Simulation summary

With DFT (PBEsol), we obtain for Ti2ZrNi (space group No. 123) (remark: without LO-TO splitting) a highest-frequency Γ mode without LO–TO splitting of 253 cm⁻¹.